Computed values

Q: What does DFT-r2SCAN give for tetragonal ordered Sr0.8Ba0.2Te (#139)?
A: The mean electron mass is 0.38 electron masses.

Q: What does SCAN give for tetragonal Li5PSe (#123)?
A: The mean electron mass is 0.46 electron masses.

Task: estimate the DFT-r2SCAN result for rhombohedral KSr2InBr6 (#146).
Answer: mean electron mass 0.91 electron masses

Q: What does DFT (LDA) give for monoclinic Cd2Si2P3Bi (#5)?
A: The mean electron mass is 0.14 electron masses.

Q: What does HSE06+D3(BJ) give for monoclinic Y3ScS6 (#8) (remark: doubtful)?
A: The mean electron mass is 0.49 electron masses.

Q: What does DFT-r2SCAN give for NaTlSSe (I212121)?
A: The mean electron mass is 0.26 electron masses.

Task: estimate the DFT-r2SCAN result for trigonal CsMgSbCl6 (#149).
Answer: mean electron mass 1.51 electron masses

Task: estimate the r²SCAN+D3(BJ) result for trigonal Be2PbZnTe4 (#156).
Answer: mean electron mass 0.58 electron masses

Task: estimate the DFT (LDA) result for trigonal H2AsPZrO6 (#143).
Answer: mean electron mass 1.85 electron masses

Task: estimate the DFT-r2SCAN result for ScCd3AlO6 (R3m).
Answer: mean electron mass 0.31 electron masses

Task: estimate the DFT-PBEsol result for monoclinic RbCsTl2BrCl3 (#6).
Answer: mean electron mass 0.46 electron masses

Task: estimate the DFT-PBEsol result for CsAuZnTe2 (Cmme) (remark: doubtful).
Answer: mean electron mass 0.26 electron masses

Task: estimate the r²SCAN+D3(BJ) result for orthorhombic MgSiAsP (#24).
Answer: mean electron mass 0.34 electron masses

Q: What does DFT-HSE06 give for tetragonal AgHg2BTe4 (#82)?
A: The mean electron mass is 0.06 electron masses.

Q: What does LAK give for tetragonal Th4N4BrCl3 (#107)?
A: The mean electron mass is 0.74 electron masses.

Task: estimate the optPBE-vdW result for rhombohedral CsNa2Au3Bi2 (#166) (remark: doubtful: it relaxed to a cell whose proportions differ from the given one's by over 8%).
Answer: mean electron mass 0.16 electron masses